| Compound | Symmetry | Case | Functional | Result |
|---|---|---|---|---|
| Zr$_{2}$PdAuGa$_{2}$ | #164 | P$\bar{3}$m1 atomic arrangement with 25% mixed pairs | GGA-PBEsol | density of states within about 0.4 eV of the Fermi level 0.552 states/eV per atom |
| HfTa$_{3}$C$_{2}$ | #12 | - | rVV10 | density of states within about 0.4 eV of the Fermi level 0.505 states/eV per atom |
| Ti$_{5}$Co$_{6}$Ni | #71 | - | LDA | density of states within about 0.4 eV of the Fermi level 0.823 states/eV per atom |
| Pd4Ni | R-3m | spins ferromagnetic | LDA | density of states within about 0.4 eV of the Fermi level 1.633 states/eV per atom; spin polarisation near the Fermi level -31.67 %; largest spin moment on one atom 0.886 μB |
| Rh$_{2}$ZnAuBi$_{8}$ | #139 | - | HSE03 | density of states within about 0.4 eV of the Fermi level 0.303 states/eV per atom |
| MoRu$_{12}$ | #204 | - | r²SCAN | density of states within about 0.4 eV of the Fermi level 1.077 states/eV per atom |
| CoPt$_{2}$Ni$_{3}$Si$_{6}$ | #99 | - | HSE | density of states within about 0.4 eV of the Fermi level 0.130 states/eV per atom |
| Fe5Pd6Ge | Immm | - | r²SCAN | density of states within about 0.4 eV of the Fermi level 0.627 states/eV per atom; spin polarisation near the Fermi level -60.56 %; largest spin moment on one atom 3.237 μB |
| Pd3Au2Al | Cmmm | -3% biaxial strain in the (001) plane | rMS-RPBEl | density of states within about 0.4 eV of the Fermi level 0.344 states/eV per atom |
| plutonium dodecaboride | #225 | +3% strain along [001], no Poisson relaxation | HSE12s | density of states within about 0.4 eV of the Fermi level 0.083 states/eV per atom; spin polarisation near the Fermi level 6.37 %; largest spin moment on one atom 4.508 μB |
| Ni$_{2}$BiCuIn$_{8}$ | #89 | - | HSE | density of states within about 0.4 eV of the Fermi level 0.372 states/eV per atom |
| Zr2WTiTe8 | C2/m | -4.5% biaxial strain in the (100) plane, other dimensions held | MGGAC | density of states within about 0.4 eV of the Fermi level 0.486 states/eV per atom |
| Ta3Pb | I-42m | -1.5% biaxial strain in the (110) plane | GGA-PBEsol | density of states within about 0.4 eV of the Fermi level 0.604 states/eV per atom; energy relative to the unstrained cell 8.118 meV/atom; mean in-plane stress, positive in tension -4.522 GPa |
| AgBi$_{2}$F$_{8}$ | #12 | pressure: 10 GPa | r²SCAN | density of states within about 0.4 eV of the Fermi level 0.453 states/eV per atom |
| ordered Ta$_{0.5}$Nb$_{0.5}$WCo$_{4}$ | #156 | - | WC | density of states within about 0.4 eV of the Fermi level 1.489 states/eV per atom |
| Fe$_{13}$Ge$_{3}$ | #221 | +1.5% strain along [110], no Poisson relaxation | HSE | density of states within about 0.4 eV of the Fermi level 0.329 states/eV per atom; spin polarisation near the Fermi level -29.19 %; largest spin moment on one atom 3.110 μB |
| Ti$_{4}$CoCu$_{8}$Al$_{3}$ | #123 | pressure: 8 GPa | GGA-PBEsol | density of states within about 0.4 eV of the Fermi level 0.772 states/eV per atom; spin polarisation near the Fermi level -10.87 %; largest spin moment on one atom 1.203 μB |
| Pd$_{2}$CuGe | #59 | fixed Pd$_{2}$CuSn cell | r²SCAN | density of states within about 0.4 eV of the Fermi level 0.453 states/eV per atom |
| yttrium dodecaboride | #225 | - | GGA-PBEsol | density of states within about 0.4 eV of the Fermi level 0.076 states/eV per atom; shear modulus (Hill average) 206.5 GPa; Young's modulus (Hill average) 474.3 GPa; elastic constant C11 436.8 GPa; elastic constant C12 118.8 GPa; elastic constant C44 246.1 GPa |
| TiNbCu$_{4}$Al$_{2}$ | #123 | biaxial ε$_{∥}$ = +2%, (001) plane | WC | density of states within about 0.4 eV of the Fermi level 0.611 states/eV per atom; spin polarisation near the Fermi level 2.69 %; largest spin moment on one atom 0.532 μB |
| ordered Hf$_{0.5}$Zr$_{0.5}$CuGa | #187 | P$\bar{6}$m2 atomic arrangement with 75% mixed pairs | HSE | density of states within about 0.4 eV of the Fermi level 0.364 states/eV per atom |
| ordered Ta$_{0.25}$Nb$_{0.75}$CoP | #6 | - | r²SCAN | density of states within about 0.4 eV of the Fermi level 0.672 states/eV per atom |
| NbW$_{2}$CoAl$_{2}$ | #51 | - | HSE | density of states within about 0.4 eV of the Fermi level 0.496 states/eV per atom |
| TaWV$_{2}$Se$_{8}$ | #44 | spin-restricted | r2SCAN+D3(BJ) | density of states within about 0.4 eV of the Fermi level 0.611 states/eV per atom; energy relative to the ferromagnetic start 190.4 meV per V atom |